First-principles data

compound & system & theory & remark & result \\
\hline
Si(100)-(2×1), with one NH2 and one H on each dimer, and every NH2 on the same side of the row & Ru atom (in O2Ru; bonded to 2 O, and to 3 Si of the surface) of reacted RuO4 (split into ORu (on Si) and 3 × O (on Si)), coverage 0.85 per nm² & r2SCAN on r2SCAN+rVV10 geometries & other products may be lower & net Bader charge of the ruthenium atom in the ground state -0.20 e \\
surface-hydroxylated anatase TiO$_{2}$(001) (4.7 OH_t/nm²) & F atom (in F3Ti; bonded to Ti; one of 3 alike) of the adsorbed product of the step O-H* + TiF4 → O-TiF3* + HF, adsorbed at an areal density of 0.78/nm² & r2SCAN ΔSCF on r2SCAN+rVV10 geometries & its lab check passed, but had no case like this; the real surface's full reconstruction is left out; the product may have lower forms & F 1s binding energy (referenced to the vacuum level of the adsorbate-free surface, calibrated to one measured line) 690.04 eV \\